{"compound": "Al9Mo2Pt", "space_group": "R3", "method": "DFT-LDA", "near-Fermi-level density of states (DOS, window half-width ≈ 0.4 eV) [states/eV per atom]": 0.404}
{"compound": "MnRh3Zr4", "space_group": "P4/mmm", "system": "Hf substitutional on Zr (8-fold site), 1 in 16", "method": "GGA-PBEsol", "near-Fermi-level density of states (DOS, window half-width ≈ 0.4 eV) [states/eV per atom]": 0.771}
{"compound": "Ba3MnN3", "space_group": "P63/m", "system": "Ca substituting for Ba, 1 in 12", "method": "GGA-PBEsol", "near-Fermi-level density of states (DOS, window half-width ≈ 0.4 eV) [states/eV per atom]": 0.496, "spin polarization near the Fermi level [%]": 45.67, "maximum local spin moment [μ_B]": 0.792}
{"compound": "GaRh2V", "space_group": "P4/mmm", "system": "neutral vacancy on the Ga sublattice, 32-atom cell", "method": "r²SCAN+SOC", "near-Fermi-level density of states (DOS, window half-width ≈ 0.4 eV) [states/eV per atom]": 0.737}
{"compound": "V8Ru", "space_group": "I4/mmm", "system": "Cr substituting for V (next to 2 Ru and 6 V), 1 in 24", "method": "GGA-PBEsol", "near-Fermi-level density of states (DOS, window half-width ≈ 0.4 eV) [states/eV per atom]": 1.161}
{"compound": "CHf6N6V", "space_group": "I4/mmm", "method": "r²SCAN", "near-Fermi-level density of states (DOS, window half-width ≈ 0.4 eV) [states/eV per atom]": 0.365}
{"compound": "As3GeTe3Y8", "space_group": "R-3m", "method": "DFT-LDA", "near-Fermi-level density of states (DOS, window half-width ≈ 0.4 eV) [states/eV per atom]": 0.463}
{"compound": "Al2TiV", "space_group": "P4/mmm", "method": "HSE", "near-Fermi-level density of states (DOS, window half-width ≈ 0.4 eV) [states/eV per atom]": 0.453}
{"compound": "AsP3V12", "space_group": "Fm-3", "method": "r²SCAN", "near-Fermi-level density of states (DOS, window half-width ≈ 0.4 eV) [states/eV per atom]": 0.706, "ΔH_mix relative to V3P (Pm-3n) and V3As (Pm-3n) [meV atom⁻¹]": 2.595}
{"compound": "Ag3CuIn8", "space_group": "P422", "method": "r²SCAN", "near-Fermi-level density of states (DOS, window half-width ≈ 0.4 eV) [states/eV per atom]": 0.359}
{"compound": "CGe3Sn", "space_group": "Cm", "method": "GGA-PBEsol", "near-Fermi-level density of states (DOS, window half-width ≈ 0.4 eV) [states/eV per atom]": 0.148}
{"compound": "IrBi3O7", "space_group": "Cmcm", "method": "BEEF-vdW", "near-Fermi-level density of states (DOS, window half-width ≈ 0.4 eV) [states/eV per atom]": 0.379}
{"compound": "Mo3Nb2Ta", "space_group": "Cmm2", "method": "HSE", "near-Fermi-level density of states (DOS, window half-width ≈ 0.4 eV) [states/eV per atom]": 0.623}
{"compound": "Ag4Se5Te", "space_group": "I4/m", "system": "Bi substitutional on Se (next to 5 Ag and 1 Te), 1 in 15", "method": "r²SCAN+SOC", "near-Fermi-level density of states (DOS, window half-width ≈ 0.4 eV) [states/eV per atom]": 0.428}
{"compound": "NiTe4Y5", "space_group": "I4/m", "method": "DFT-LDA", "near-Fermi-level density of states (DOS, window half-width ≈ 0.4 eV) [states/eV per atom]": 0.698}
{"compound": "CaGe2Pd4", "space_group": "P4_2/mnm", "system": "Ag substitutional on Pd, 1 in 16", "method": "GGA-PBEsol", "near-Fermi-level density of states (DOS, window half-width ≈ 0.4 eV) [states/eV per atom]": 0.458}
{"compound": "Pt2AgGa2", "space_group": "P4/mbm", "system": "neutral Pt-on-Ag antisite, 30-atom cell", "method": "r²SCAN", "near-Fermi-level density of states (DOS, window half-width ≈ 0.4 eV) [states/eV per atom]": 0.218}
{"compound": "TiPt2Ga", "space_group": "Pmmn", "system": "neutral Ga vacancy, 32-atom cell", "method": "r²SCAN+SOC", "near-Fermi-level density of states (DOS, window half-width ≈ 0.4 eV) [states/eV per atom]": 0.490}
{"compound": "CN2O3Ti6", "space_group": "P-1", "system": "neutral C-on-N antisite defect, 36-atom cell", "method": "r²SCAN", "near-Fermi-level density of states (DOS, window half-width ≈ 0.4 eV) [states/eV per atom]": 0.402}
{"compound": "Al6C18Ta23Ti", "space_group": "P31m", "method": "vdW-DF-C09", "near-Fermi-level density of states (DOS, window half-width ≈ 0.4 eV) [states/eV per atom]": 0.295}
{"compound": "ScPdGe", "space_group": "P31m", "system": "Pb substituting for Ge (next to 6 Pd and 3 Sc), 1 in 9", "method": "GGA-PBEsol", "near-Fermi-level density of states (DOS, window half-width ≈ 0.4 eV) [states/eV per atom]": 0.543}
{"compound": "PdSi2Ti2", "space_group": "P4/mbm", "system": "neutral vacancy on the Si sublattice, 30-atom cell", "method": "GGA-PBEsol", "near-Fermi-level density of states (DOS, window half-width ≈ 0.4 eV) [states/eV per atom]": 0.680}
{"compound": "C3N5Ta3W5", "space_group": "Pm", "system": "neutral vacancy on the C sublattice (next to 3 Ta and 2 W), 32-atom cell", "method": "GGA-PBEsol", "near-Fermi-level density of states (DOS, window half-width ≈ 0.4 eV) [states/eV per atom]": 0.426}
{"compound": "HfRh2Zn", "space_group": "Fm-3m", "system": "Cu substitutional on Rh, 1 in 16", "method": "GGA-PBEsol", "near-Fermi-level density of states (DOS, window half-width ≈ 0.4 eV) [states/eV per atom]": 0.374}
{"compound": "GeSi12C", "space_group": "R3m", "system": "Ga substituting for Ge, 1 in 4", "method": "r²SCAN+SOC", "near-Fermi-level density of states (DOS, window half-width ≈ 0.4 eV) [states/eV per atom]": 0.076}
{"compound": "HfN5Ti2Zr2", "space_group": "I4mm", "method": "GGA-PBEsol", "near-Fermi-level density of states (DOS, window half-width ≈ 0.4 eV) [states/eV per atom]": 0.395}
{"compound": "PS2Zr2", "space_group": "R-3m", "method": "HSE06+D3(BJ)", "near-Fermi-level density of states (DOS, window half-width ≈ 0.4 eV) [states/eV per atom]": 0.279}
{"compound": "AlCNb2 MAX phase", "space_group": "P6_3/mmc", "system": "Ge substitutional on Nb, 1 in 16", "method": "r²SCAN+D3(BJ)+SOC", "near-Fermi-level density of states (DOS, window half-width ≈ 0.4 eV) [states/eV per atom]": 0.365}
{"compound": "Co2TiV13", "space_group": "Cm", "system": "far pair", "method": "GGA-PBEsol", "near-Fermi-level density of states (DOS, window half-width ≈ 0.4 eV) [states/eV per atom]": 1.332}
{"compound": "V4W5", "space_group": "I4/mmm", "method": "r²SCAN", "near-Fermi-level density of states (DOS, window half-width ≈ 0.4 eV) [states/eV per atom]": 0.809}
{"compound": "HfZn3Zr2", "space_group": "P4/mmm", "method": "r²SCAN-L", "near-Fermi-level density of states (DOS, window half-width ≈ 0.4 eV) [states/eV per atom]": 0.463}
{"compound": "Ca3NZn", "space_group": "Pm-3m", "method": "HISS", "near-Fermi-level density of states (DOS, window half-width ≈ 0.4 eV) [states/eV per atom]": 0.387}